Simulation summary

According to LDA on PBEsol geometries, randomly placed interstitial O atoms in Ni2Si [Pnma] (12.0 per 100 lattice sites) (remark: a cell changed shape, which a film might not allow; not fully relaxed) has a N(E_F) of 0.39 states/(eV atom).

At the PBEsol on rescaled r²SCAN geometries level, an isolated [100] wire in vacuum, 0.46 nm in diameter, of tetragonal MoSi2 [#139] (modeled as a periodic Mo2Si2 cell of 4 atoms) (remark: functionals differ widely on its moments) shows a N(E_F) of 0.676 states/(eV atom).

At the PBEsol on rescaled r²SCAN geometries level, a free-standing 0.61 nm thick (111) film of CoSi2 [Fm-3m] (6 atomic layers, both faces Si-terminated and cut 0.77 Å above the next Co layer, with 8.2 O atoms/nm² adsorbed in an ordered layer on the top face) shows a Fermi-level DOS normalized per conductor atom of 0.603 states/(eV atom).

According to r²SCAN on PBEsol geometries, randomly distributed substitutional Al on Mo sites in cubic Mo [#229] (N_defects/N_sites = 3.0/100) has a N(E_F) of 0.52 states/(eV atom).

At the PBEsol on rescaled r²SCAN geometries level, an isolated 1.82 nm thick (110) slab of cubic NiAl [#221] (slab of 9 atomic layers, ordered N adlayer (8.6 atoms/nm²) on the top surface) shows a Fermi-level DOS normalized per conductor atom of 0.420 states/(eV atom).

According to LDA on PBEsol geometries, randomly placed B atoms on Si sites in CoSi [P213] (3.1 per 100 lattice sites, or 6% of the Si sites) has a N(E_F) of 0.45 states/(eV atom).

At the DFT (PBEsol) level, randomly placed interstitial N atoms in Al3Sc [Pm-3m] (12.0 per 100 lattice sites) shows a N(E_F) of 0.35 states/(eV atom).

At the r²SCAN on PBEsol geometries level, random vacancies on the Mo sublattice of tetragonal Mo5Si3 [#140] (10% of Mo sites, equivalent to 6.2 per 100 total lattice sites) shows a N(E_F) of 0.56 states/(eV atom).

According to RPBE on rescaled r²SCAN geometries, an isolated 1.81 nm thick (111) slab of cubic Ta [#229] (number of atomic layers N = 19) (remark: functionals differ widely on its moments) has a N(E_F) of 1.45 states/(eV atom).

According to LDA on PBEsol geometries, O atoms randomly occupying interstitial sites in cubic Al [#225] (N_defects/N_sites = 12.0/100) has a N(E_F) of 0.36 states/(eV atom).

According to RPBE on rescaled r²SCAN geometries, an isolated [10-10] wire in vacuum, 0.44 nm in diameter, of hexagonal MoP [#187] (modeled as a periodic Mo3P3 cell of 6 atoms) (remark: partly reconstructed from the ideal cut) has a N(E_F) of 0.450 states/(eV atom).

At the RPBE on rescaled r²SCAN geometries level, an isolated 0.63 nm thick (110) slab of cubic RuAl [#221] (slab of 3 atomic layers, ordered Cl adlayer (7.9 atoms/nm²) on the top surface) (remark: functionals differ widely on its moments) shows a Fermi-level DOS normalized per conductor atom of 0.800 states/(eV atom).